Relaxed structures from a DFT study of Cd on Al's site at the threading edge (a-type) dislocation in AlN (P63mc)

They can include metastable forms and reference structures, such as a clean host or a free molecule. Learned potentials proposed many of the starting structures, and made any amorphous part.

The defect in the dipole's cell (Al339CdN340, charge -1), relaxed in r2SCAN:
680
Lattice="26.4386 0 -0.0002 1.6211 26.9622 -0.0001 0 0 9.9566" pbc="T T T"
Al 2.915 19.379 0.006
Al 27.43 22.01 0.028
Al 4.114 22.128 0.001
N 11.911 8.892 1.846
N 9.06 9.104 1.827
N 25.234 16.224 1.838
N 22.339 16.369 1.846
N 23.857 18.974 1.771
N 26.57 19.053 1.756
N 23.283 21.9 1.83
N 27.377 21.96 1.846
N 22.082 0.16 1.899
N 25.341 0.17 1.901
N 2.219 0.308 1.902
N 18.797 0.284 1.898
N 5.55 0.472 1.9
N 15.501 0.454 1.899
N 12.189 0.638 1.903
N 8.888 0.696 1.907
N 23.714 2.814 1.896
N 0.502 2.854 1.899
N 20.501 2.857 1.897
N 3.783 2.984 1.902
N 17.254 2.985 1.898
N 7.122 3.191 1.895
N 13.963 3.162 1.901
N 10.595 3.381 1.912
N 22.145 5.501 1.891
N 25.291 5.492 1.892
N 2.007 5.566 1.894
N 18.993 5.585 1.894
N 5.172 5.726 1.884
N 15.815 5.738 1.898
N 12.599 5.965 1.905
N 9.447 6.446 1.892
N 20.691 8.247 1.883
N 23.732 8.184 1.882
N 26.781 8.216 1.883
N 3.369 8.343 1.886
N 17.683 8.39 1.884
N 6.34 8.528 1.882
N 14.733 8.59 1.879
N 22.255 10.92 1.872
N 25.24 10.892 1.871
N 1.775 10.994 1.876
N 19.301 11.069 1.877
N 4.707 11.204 1.881
N 16.377 11.268 1.879
N 13.486 11.502 1.87
N 7.543 11.572 1.866
N 10.563 11.679 1.857
N 23.757 13.58 1.855
N 26.711 13.628 1.86
N 20.83 13.737 1.866
N 3.182 13.864 1.875
N 17.921 13.955 1.876
N 6.065 14.162 1.876
N 15.006 14.157 1.876
N 9.049 14.309 1.873
N 12.059 14.31 1.872
N 1.676 16.495 1.865
N 19.46 16.634 1.87
N 4.566 16.787 1.878
N 16.533 16.827 1.877
N 7.539 16.954 1.88
N 10.555 17.011 1.88
N 13.568 16.967 1.879
N 21.089 19.299 1.866
N 2.962 19.404 1.883
N 18.151 19.479 1.876
N 5.954 19.58 1.885
N 15.141 19.616 1.882
N 9.01 19.674 1.886
N 12.084 19.685 1.885
N 20.103 22.026 1.896
N 4.115 22.111 1.902
N 16.889 22.204 1.891
N 7.337 22.273 1.896
N 10.528 22.343 1.894
N 13.703 22.32 1.892
N 25.328 24.416 1.905
N 2.271 24.616 1.907
N 21.964 24.565 1.901
N 18.665 24.725 1.896
N 5.593 24.778 1.9
N 8.892 24.947 1.9
N 15.387 24.899 1.897
N 12.136 24.995 1.899
Al 25.233 18.002 2.401
Al 22.43 18.154 2.437
Cd 25.289 20.882 2.356
Al 21.691 21.037 2.435
Al 22.1 1.963 2.477
Al 25.329 1.972 2.478
Al 2.164 2.094 2.483
Al 18.85 2.075 2.478
Al 5.468 2.241 2.488
Al 15.572 2.246 2.478
Al 12.243 2.448 2.478
Al 8.892 2.522 2.482
Al 0.445 4.649 2.482
Al 23.715 4.61 2.48
Al 20.549 4.654 2.479
Al 3.618 4.769 2.489
Al 17.364 4.777 2.48
Al 14.141 4.954 2.478
Al 10.816 5.207 2.474
Al 22.193 7.296 2.48
Al 25.266 7.287 2.481
Al 1.895 7.361 2.485
Al 19.139 7.382 2.482
Al 4.929 7.511 2.495
Al 16.125 7.53 2.484
Al 13.18 7.729 2.482
Al 7.947 7.792 2.495
Al 10.415 8.057 2.459
Al 20.738 10.04 2.478
Al 23.74 9.973 2.476
Al 26.754 10.006 2.479
Al 3.302 10.137 2.483
Al 17.777 10.19 2.479
Al 6.252 10.356 2.477
Al 14.85 10.388 2.478
Al 11.968 10.648 2.475
Al 9.082 10.789 2.474
Al 22.258 12.704 2.47
Al 25.246 12.672 2.469
Al 1.784 12.78 2.475
Al 19.318 12.866 2.474
Al 4.709 13.01 2.477
Al 16.403 13.069 2.476
Al 7.589 13.327 2.483
Al 13.49 13.28 2.478
Al 10.557 13.423 2.481
Al 23.756 15.35 2.455
Al 26.735 15.401 2.461
Al 20.839 15.525 2.465
Al 3.193 15.662 2.474
Al 17.943 15.757 2.473
Al 6.09 15.94 2.482
Al 15.014 15.947 2.478
Al 9.059 16.079 2.483
Al 12.053 16.08 2.481
Al 1.588 18.293 2.46
Al 19.573 18.435 2.467
Al 4.497 18.574 2.481
Al 16.612 18.62 2.475
Al 7.501 18.735 2.482
Al 13.597 18.75 2.478
Al 10.549 18.792 2.48
Al 2.531 21.151 2.474
Al 18.447 21.253 2.464
Al 5.764 21.355 2.478
Al 15.267 21.4 2.472
Al 8.949 21.457 2.478
Al 12.11 21.47 2.476
Al 23.58 23.612 2.453
Al 27.073 23.673 2.472
Al 20.274 23.807 2.464
Al 3.97 23.889 2.477
Al 16.988 23.99 2.471
Al 7.275 24.059 2.477
Al 10.523 24.133 2.477
Al 13.743 24.111 2.475
Al 25.33 26.243 2.471
Al 22.031 26.346 2.475
Al 2.209 26.393 2.483
Al 18.735 26.513 2.474
Al 5.535 26.559 2.481
Al 8.879 26.745 2.478
Al 15.432 26.696 2.475
Al 12.15 26.799 2.476
Al 6.645 4.832 2.583
N 10.465 8.024 4.322
N 11.972 10.63 4.349
N 9.093 10.767 4.328
N 23.75 15.316 4.329
N 26.753 15.369 4.337
N 25.254 17.93 4.277
N 22.439 18.131 4.322
N 22.099 1.982 4.386
N 25.334 1.993 4.387
N 2.166 2.118 4.389
N 18.852 2.092 4.387
N 5.482 2.285 4.392
N 15.574 2.269 4.388
N 12.242 2.474 4.396
N 8.888 2.554 4.402
N 23.716 4.619 4.381
N 0.447 4.661 4.382
N 20.551 4.662 4.381
N 3.627 4.787 4.383
N 17.372 4.785 4.382
N 6.777 4.948 4.359
N 14.155 4.962 4.386
N 10.833 5.211 4.394
N 22.195 7.291 4.372
N 25.266 7.284 4.373
N 1.893 7.355 4.374
N 19.146 7.372 4.372
N 4.916 7.497 4.372
N 16.146 7.512 4.37
N 7.916 7.708 4.371
N 13.219 7.699 4.364
N 20.733 10.024 4.365
N 23.74 9.961 4.364
N 26.76 9.993 4.366
N 3.312 10.12 4.369
N 17.772 10.17 4.368
N 6.262 10.326 4.374
N 14.847 10.364 4.367
N 22.249 12.682 4.354
N 25.251 12.652 4.353
N 1.803 12.758 4.36
N 19.306 12.844 4.363
N 4.727 12.988 4.37
N 16.39 13.045 4.368
N 7.607 13.306 4.359
N 13.481 13.262 4.363
N 10.557 13.407 4.354
N 20.832 15.506 4.351
N 3.203 15.649 4.365
N 17.934 15.734 4.365
N 6.102 15.924 4.368
N 15.005 15.929 4.368
N 9.063 16.069 4.366
N 12.048 16.069 4.366
N 1.569 18.294 4.357
N 19.582 18.413 4.36
N 4.489 18.565 4.373
N 16.615 18.609 4.372
N 7.498 18.732 4.376
N 13.596 18.744 4.374
N 10.548 18.79 4.375
N 21.739 21.033 4.39
N 2.477 21.163 4.4
N 18.463 21.258 4.383
N 5.748 21.368 4.39
N 15.271 21.407 4.382
N 8.945 21.468 4.384
N 12.11 21.478 4.382
N 23.635 23.626 4.39
N 27.033 23.68 4.394
N 20.281 23.829 4.384
N 3.964 23.914 4.391
N 16.987 24.011 4.385
N 7.276 24.084 4.39
N 13.741 24.129 4.386
N 10.523 24.152 4.387
N 25.333 26.275 4.39
N 2.204 26.408 4.394
N 22.039 26.358 4.391
N 18.734 26.538 4.387
N 5.538 26.592 4.391
N 15.428 26.721 4.39
N 8.882 26.776 4.393
N 12.148 26.823 4.392
N 25.26 20.753 4.805
Al 5.196 5.729 4.949
Al 12.627 5.971 4.948
Al 9.487 6.518 4.935
Al 9.08 9.056 4.944
Al 25.236 16.223 4.923
Al 22.36 16.371 4.945
Al 22.082 0.175 4.964
Al 25.341 0.189 4.966
Al 2.212 0.325 4.968
Al 18.805 0.292 4.965
Al 5.548 0.504 4.966
Al 15.505 0.474 4.964
Al 8.89 0.715 4.964
Al 12.191 0.659 4.964
Al 23.714 2.826 4.965
Al 0.501 2.871 4.965
Al 20.502 2.869 4.964
Al 3.779 3.005 4.961
Al 17.26 2.998 4.963
Al 7.12 3.25 4.954
Al 13.972 3.18 4.962
Al 10.603 3.401 4.96
Al 22.147 5.506 4.964
Al 25.29 5.499 4.965
Al 2.005 5.574 4.964
Al 19 5.589 4.962
Al 15.832 5.74 4.958
Al 20.693 8.241 4.966
Al 23.733 8.183 4.966
Al 26.781 8.215 4.967
Al 3.369 8.339 4.971
Al 17.69 8.378 4.966
Al 6.352 8.504 4.966
Al 14.746 8.569 4.967
Al 11.922 8.869 4.957
Al 22.252 10.913 4.964
Al 25.242 10.887 4.965
Al 1.784 10.986 4.968
Al 19.296 11.056 4.965
Al 4.718 11.189 4.968
Al 16.371 11.248 4.966
Al 7.568 11.542 4.967
Al 13.48 11.483 4.966
Al 10.561 11.655 4.964
Al 23.757 13.574 4.957
Al 26.719 13.621 4.961
Al 20.828 13.728 4.96
Al 3.19 13.856 4.966
Al 17.913 13.936 4.964
Al 6.083 14.142 4.969
Al 14.997 14.139 4.967
Al 9.055 14.296 4.968
Al 12.052 14.294 4.968
Al 1.656 16.502 4.957
Al 19.468 16.618 4.96
Al 4.564 16.773 4.972
Al 16.535 16.811 4.967
Al 7.539 16.944 4.972
Al 10.554 17.003 4.971
Al 13.565 16.954 4.97
Al 23.944 18.975 4.952
Al 26.453 19.095 5.02
Al 21.153 19.271 4.953
Al 2.908 19.389 4.973
Al 18.184 19.465 4.968
Al 5.93 19.575 4.977
Al 15.152 19.609 4.97
Al 9.003 19.673 4.973
Al 12.085 19.683 4.971
Al 23.523 21.825 5.013
Al 20.156 22.03 4.958
Al 4.068 22.123 4.976
Al 16.907 22.211 4.965
Al 7.324 22.284 4.971
Al 13.709 22.327 4.967
Al 10.526 22.352 4.969
Al 25.325 24.448 4.961
Al 21.992 24.542 4.963
Al 2.246 24.601 4.974
Al 18.677 24.737 4.964
Al 5.583 24.798 4.97
Al 15.391 24.915 4.965
Al 8.892 24.965 4.968
Al 12.137 25.009 4.966
Al 27.178 21.909 5.076
N 11.911 8.892 6.824
N 9.06 9.104 6.805
N 22.255 10.92 6.849
N 25.239 10.891 6.849
N 13.486 11.502 6.848
N 7.543 11.572 6.844
N 10.563 11.679 6.835
N 23.756 13.577 6.832
N 26.71 13.627 6.837
N 20.834 13.742 6.845
N 25.229 16.206 6.783
N 22.354 16.383 6.822
N 1.653 16.516 6.84
N 19.466 16.637 6.849
N 23.889 19.011 6.793
N 21.1 19.298 6.831
N 2.943 19.406 6.848
N 22.084 0.156 6.878
N 25.34 0.17 6.88
N 2.218 0.306 6.879
N 18.804 0.272 6.877
N 5.55 0.471 6.878
N 15.502 0.451 6.877
N 12.189 0.638 6.881
N 8.888 0.696 6.886
N 23.714 2.813 6.874
N 0.502 2.853 6.877
N 20.501 2.855 6.875
N 3.782 2.983 6.88
N 17.256 2.981 6.876
N 7.122 3.19 6.873
N 13.964 3.161 6.88
N 10.595 3.38 6.89
N 22.144 5.5 6.869
N 25.291 5.492 6.87
N 2.006 5.566 6.872
N 18.993 5.584 6.872
N 5.171 5.726 6.863
N 15.816 5.737 6.877
N 12.599 5.964 6.884
N 9.447 6.446 6.871
N 20.691 8.246 6.861
N 23.732 8.183 6.86
N 26.781 8.216 6.861
N 3.369 8.343 6.864
N 17.683 8.39 6.862
N 6.339 8.53 6.86
N 14.733 8.589 6.857
N 1.775 10.994 6.853
N 19.302 11.071 6.855
N 4.705 11.208 6.859
N 16.377 11.268 6.857
N 3.176 13.873 6.855
N 17.922 13.956 6.854
N 6.063 14.163 6.854
N 15.006 14.158 6.855
N 9.048 14.309 6.852
N 12.059 14.31 6.851
N 4.558 16.79 6.857
N 16.536 16.828 6.856
N 7.535 16.954 6.859
N 10.554 17.011 6.858
N 13.568 16.967 6.857
N 26.486 19.138 6.872
N 18.157 19.48 6.854
N 5.945 19.579 6.864
N 15.143 19.616 6.861
N 9.007 19.674 6.865
N 12.084 19.685 6.863
N 23.424 21.802 6.901
N 27.308 21.923 6.91
N 20.117 22.026 6.862
N 4.108 22.112 6.874
N 16.892 22.204 6.868
N 7.335 22.272 6.873
N 10.528 22.342 6.872
N 13.704 22.319 6.87
N 25.332 24.421 6.882
N 21.987 24.526 6.877
N 2.265 24.606 6.882
N 18.669 24.72 6.874
N 5.591 24.776 6.879
N 8.892 24.946 6.878
N 15.388 24.899 6.875
N 12.136 24.994 6.877
Al 24.992 20.543 7.289
Al 10.415 8.057 7.438
Al 22.258 12.702 7.449
Al 25.245 12.67 7.447
Al 23.756 15.34 7.435
Al 26.73 15.396 7.44
Al 20.847 15.532 7.445
Al 25.229 17.922 7.416
Al 22.423 18.159 7.425
Al 1.569 18.317 7.44
Al 19.578 18.437 7.448
Al 21.673 21.03 7.425
Al 2.516 21.16 7.422
Al 18.449 21.254 7.441
Al 5.76 21.357 7.449
Al 15.269 21.4 7.45
Al 27.064 23.659 7.445
Al 20.278 23.803 7.447
Al 16.989 23.989 7.45
Al 22.099 1.96 7.455
Al 25.329 1.971 7.457
Al 2.164 2.093 7.46
Al 18.853 2.069 7.456
Al 5.468 2.241 7.466
Al 15.573 2.244 7.456
Al 12.244 2.447 7.456
Al 8.892 2.522 7.46
Al 0.445 4.649 7.46
Al 23.715 4.609 7.458
Al 20.549 4.653 7.457
Al 3.618 4.768 7.467
Al 17.365 4.775 7.458
Al 14.142 4.954 7.457
Al 10.816 5.207 7.453
Al 22.193 7.295 7.458
Al 25.266 7.286 7.459
Al 1.895 7.361 7.463
Al 19.14 7.381 7.46
Al 4.928 7.511 7.473
Al 16.126 7.529 7.462
Al 13.181 7.729 7.46
Al 7.946 7.793 7.473
Al 20.738 10.04 7.456
Al 23.74 9.973 7.454
Al 26.754 10.006 7.457
Al 3.302 10.138 7.461
Al 17.777 10.191 7.457
Al 6.251 10.358 7.455
Al 14.85 10.388 7.456
Al 11.968 10.648 7.454
Al 9.082 10.789 7.452
Al 1.783 12.78 7.453
Al 19.321 12.869 7.452
Al 4.705 13.015 7.455
Al 16.404 13.07 7.455
Al 7.587 13.328 7.461
Al 13.49 13.281 7.457
Al 10.557 13.423 7.46
Al 3.179 15.675 7.451
Al 17.947 15.758 7.452
Al 6.084 15.942 7.46
Al 15.015 15.947 7.456
Al 9.057 16.08 7.461
Al 12.052 16.08 7.46
Al 4.482 18.579 7.459
Al 16.615 18.621 7.453
Al 7.496 18.736 7.46
Al 13.598 18.75 7.456
Al 10.548 18.792 7.458
Al 8.948 21.457 7.455
Al 12.11 21.47 7.454
Al 23.625 23.594 7.451
Al 3.965 23.887 7.45
Al 7.274 24.058 7.454
Al 10.523 24.132 7.455
Al 13.743 24.111 7.453
Al 25.332 26.242 7.452
Al 22.041 26.326 7.451
Al 2.207 26.387 7.452
Al 18.737 26.509 7.453
Al 5.534 26.559 7.457
Al 8.879 26.745 7.455
Al 15.433 26.695 7.453
Al 12.15 26.799 7.454
Al 6.645 4.832 7.561
N 6.778 4.95 9.337
N 4.917 7.498 9.35
N 16.145 7.512 9.348
N 7.916 7.709 9.349
N 13.219 7.699 9.342
N 10.465 8.024 9.3
N 20.732 10.022 9.343
N 23.74 9.959 9.342
N 26.761 9.991 9.344
N 3.313 10.118 9.347
N 17.772 10.17 9.346
N 14.847 10.364 9.346
N 11.972 10.629 9.327
N 9.093 10.767 9.306
N 25.251 12.648 9.331
N 22.247 12.677 9.332
N 1.805 12.753 9.338
N 19.306 12.843 9.34
N 4.728 12.988 9.348
N 16.39 13.045 9.346
N 7.607 13.306 9.337
N 13.481 13.262 9.341
N 10.557 13.407 9.332
N 23.747 15.304 9.31
N 26.754 15.358 9.318
N 20.833 15.505 9.327
N 3.202 15.647 9.34
N 17.934 15.733 9.343
N 6.103 15.923 9.345
N 15.005 15.929 9.346
N 9.064 16.069 9.344
N 12.048 16.068 9.344
N 25.234 17.854 9.252
N 22.42 18.125 9.284
N 1.596 18.282 9.308
N 19.576 18.413 9.339
N 16.612 18.608 9.349
N 24.959 20.597 9.299
N 21.671 21.03 9.346
N 22.099 1.981 9.365
N 25.333 1.995 9.366
N 2.169 2.125 9.366
N 18.852 2.092 9.364
N 5.483 2.287 9.37
N 15.573 2.269 9.366
N 12.242 2.474 9.374
N 8.888 2.555 9.381
N 23.716 4.619 9.359
N 0.447 4.662 9.36
N 20.551 4.662 9.359
N 3.629 4.789 9.361
N 17.372 4.785 9.36
N 14.155 4.963 9.364
N 10.833 5.211 9.372
N 22.195 7.291 9.35
N 25.266 7.283 9.351
N 1.893 7.355 9.353
N 19.146 7.372 9.35
N 6.262 10.326 9.352
N 4.494 18.565 9.351
N 7.502 18.731 9.353
N 13.596 18.744 9.351
N 10.549 18.789 9.353
N 2.557 21.159 9.354
N 18.45 21.26 9.359
N 5.767 21.369 9.364
N 15.268 21.407 9.359
N 8.949 21.468 9.362
N 12.11 21.478 9.36
N 23.635 23.634 9.362
N 27.068 23.726 9.367
N 20.277 23.829 9.364
N 3.973 23.919 9.371
N 16.985 24.012 9.363
N 7.28 24.085 9.368
N 13.74 24.13 9.364
N 10.524 24.152 9.365
N 25.335 26.273 9.372
N 2.214 26.428 9.366
N 22.038 26.356 9.364
N 18.733 26.539 9.365
N 5.541 26.597 9.369
N 15.428 26.722 9.368
N 8.883 26.777 9.371
N 12.148 26.824 9.37
Al 22.08 0.173 9.941
Al 25.342 0.192 9.943
Al 2.219 0.336 9.946
Al 18.805 0.292 9.941
Al 5.55 0.507 9.944
Al 15.505 0.474 9.943
Al 8.891 0.716 9.943
Al 12.191 0.66 9.942
Al 23.713 2.826 9.943
Al 0.501 2.873 9.943
Al 20.501 2.869 9.942
Al 3.781 3.008 9.939
Al 17.26 2.998 9.941
Al 13.972 3.18 9.94
Al 7.121 3.251 9.932
Al 10.603 3.401 9.939
Al 22.146 5.506 9.943
Al 25.29 5.499 9.944
Al 2.005 5.574 9.942
Al 19 5.589 9.94
Al 5.197 5.73 9.927
Al 15.832 5.74 9.936
Al 12.627 5.972 9.927
Al 9.487 6.518 9.913
Al 20.693 8.241 9.944
Al 23.733 8.182 9.944
Al 26.781 8.214 9.946
Al 3.369 8.338 9.949
Al 17.689 8.378 9.944
Al 6.352 8.505 9.944
Al 14.746 8.569 9.945
Al 11.922 8.869 9.935
Al 9.08 9.056 9.923
Al 22.251 10.91 9.943
Al 25.242 10.884 9.943
Al 1.785 10.983 9.947
Al 19.296 11.056 9.943
Al 4.719 11.189 9.946
Al 16.371 11.248 9.944
Al 7.568 11.542 9.945
Al 13.48 11.483 9.944
Al 10.562 11.655 9.942
Al 23.754 13.565 9.938
Al 26.722 13.613 9.941
Al 20.828 13.728 9.937
Al 3.191 13.855 9.942
Al 17.913 13.936 9.942
Al 6.083 14.141 9.948
Al 14.997 14.139 9.945
Al 9.055 14.295 9.946
Al 12.052 14.294 9.946
Al 25.234 16.189 9.94
Al 22.361 16.374 9.928
Al 1.656 16.499 9.938
Al 19.469 16.618 9.938
Al 4.565 16.771 9.948
Al 16.535 16.811 9.945
Al 10.554 17.003 9.949
Al 13.565 16.954 9.948
Al 23.941 18.975 9.909
Al 26.444 19.051 9.898
Al 21.148 19.269 9.942
Al 18.18 19.466 9.946
Al 15.151 19.609 9.948
Al 12.086 19.683 9.949
Al 23.459 21.789 9.916
Al 20.137 22.029 9.945
Al 16.902 22.212 9.944
Al 13.708 22.327 9.946
Al 10.528 22.352 9.948
Al 25.324 24.442 9.943
Al 21.994 24.541 9.945
Al 18.675 24.739 9.943
Al 5.591 24.805 9.949
Al 15.39 24.916 9.944
Al 8.894 24.967 9.946
Al 12.137 25.01 9.945
Al 7.54 16.943 9.95
Al 5.936 19.574 9.954
Al 9.005 19.673 9.951
Al 7.334 22.286 9.95
Al 2.272 24.643 9.955
